Calculated properties

1. orthorhombic TaNbGa₂ (space group #26): r²SCAN Drude plasma energy ħΩ_p 2.79 eV, RMS Fermi velocity 5.25 ×10⁵ m/s, resistivity–mean free path product (ρλ) 34.0 ×10⁻¹⁶ Ω m², lowest plasma frequency ω_p 2.37 eV, ω_p,max 3.04 eV, ρλ along the most favorable axis 29.7 ×10⁻¹⁶ Ω m²
2. tetragonal Y₄CBi₂ (space group #139): r2SCAN+rVV10 Drude plasma energy ħΩ_p 2.93 eV, RMS Fermi velocity 3.38 ×10⁵ m/s, resistivity–mean free path product (ρλ) 21.2 ×10⁻¹⁶ Ω m², lowest plasma frequency ω_p 2.55 eV, ω_p,max 3.10 eV, ρλ along the most favorable axis 19.2 ×10⁻¹⁶ Ω m²
3. orthorhombic Ba₂CuGa₅ (space group #63): r²SCAN Drude plasma energy ħΩ_p 2.59 eV, RMS Fermi velocity 4.01 ×10⁵ m/s, resistivity–mean free path product (ρλ) 32.0 ×10⁻¹⁶ Ω m², lowest plasma frequency ω_p 1.82 eV, ω_p,max 3.01 eV, ρλ along the most favorable axis 24.1 ×10⁻¹⁶ Ω m²
4. tetragonal Mg₃HfNi₄ (space group #123): r²SCAN Drude plasma energy ħΩ_p 3.91 eV, RMS Fermi velocity 4.53 ×10⁵ m/s, resistivity–mean free path product (ρλ) 15.7 ×10⁻¹⁶ Ω m², lowest plasma frequency ω_p 2.63 eV, ω_p,max 4.42 eV, ρλ along the most favorable axis 12.8 ×10⁻¹⁶ Ω m²
5. orthorhombic Fe₆AlSi₅ (space group #71): r²SCAN Drude plasma energy ħΩ_p 4.42 eV, RMS Fermi velocity 7.56 ×10⁵ m/s, resistivity–mean free path product (ρλ) 19.2 ×10⁻¹⁶ Ω m², lowest plasma frequency ω_p 4.37 eV, ω_p,max 4.45 eV, ρλ along the most favorable axis 18.9 ×10⁻¹⁶ Ω m²
6. tetragonal BaAgIn₂Ga (space group #107): r²SCAN Drude plasma energy ħΩ_p 5.19 eV, RMS Fermi velocity 8.55 ×10⁵ m/s, resistivity–mean free path product (ρλ) 16.0 ×10⁻¹⁶ Ω m², lowest plasma frequency ω_p 4.57 eV, ω_p,max 5.48 eV, ρλ along the most favorable axis 14.2 ×10⁻¹⁶ Ω m²
7. tetragonal La₄YSn₃ (space group #140): r²SCAN Drude plasma energy ħΩ_p 2.02 eV, RMS Fermi velocity 2.48 ×10⁵ m/s, resistivity–mean free path product (ρλ) 34.9 ×10⁻¹⁶ Ω m², lowest plasma frequency ω_p 1.66 eV, ω_p,max 2.59 eV, ρλ along the most favorable axis 26.7 ×10⁻¹⁶ Ω m²
8. rhombohedral Ca₃Ni₈Ga (space group #160): r²SCAN Drude plasma energy ħΩ_p 2.29 eV, RMS Fermi velocity 2.29 ×10⁵ m/s, resistivity–mean free path product (ρλ) 23.7 ×10⁻¹⁶ Ω m², lowest plasma frequency ω_p 1.74 eV, ω_p,max 2.52 eV, ρλ along the most favorable axis 20.1 ×10⁻¹⁶ Ω m²
9. monoclinic Y₆Ge₂Te₃Se (space group #12): r2SCAN+rVV10 Drude plasma energy ħΩ_p 3.50 eV, RMS Fermi velocity 6.26 ×10⁵ m/s, resistivity–mean free path product (ρλ) 26.0 ×10⁻¹⁶ Ω m², lowest plasma frequency ω_p 3.00 eV, ω_p,max 3.86 eV, ρλ along the most favorable axis 21.8 ×10⁻¹⁶ Ω m²
10. tetragonal La₄GeBi₂ (space group #122): r2SCAN+rVV10 Drude plasma energy ħΩ_p 1.32 eV, RMS Fermi velocity 1.83 ×10⁵ m/s, resistivity–mean free path product (ρλ) 57.9 ×10⁻¹⁶ Ω m², lowest plasma frequency ω_p 1.30 eV, ω_p,max 1.32 eV, ρλ along the most favorable axis 56.1 ×10⁻¹⁶ Ω m²
11. Sr2Pt9Al16 (space group Immm): r²SCAN Drude plasma energy ħΩ_p 4.18 eV, RMS Fermi velocity 5.88 ×10⁵ m/s, resistivity–mean free path product (ρλ) 18.4 ×10⁻¹⁶ Ω m², lowest plasma frequency ω_p 2.34 eV, ω_p,max 5.91 eV, ρλ along the most favorable axis 10.3 ×10⁻¹⁶ Ω m²
12. cubic AuInGa (space group #216): r²SCAN Drude plasma energy ħΩ_p 7.62 eV, RMS Fermi velocity 12.6 ×10⁵ m/s, resistivity–mean free path product (ρλ) 11.1 ×10⁻¹⁶ Ω m²